ordered Sn0.5Si0.5O2 in Cmmm, (010)-oriented surface, film thickness 12.9 Å; PBE (remark: doubtful: it includes the strain energy of another functional's geometry); surface energy 1.01 J/m2
ordered Cs0.5Rb0.5 in P2_1/m, (010)-oriented surface, film thickness 12.6 Å; PBEsol; mean distance to the nearest neighbour 4.971 Å; distance between the film's outermost nuclei 8.471 Å; shortest distance between two atoms 4.961 Å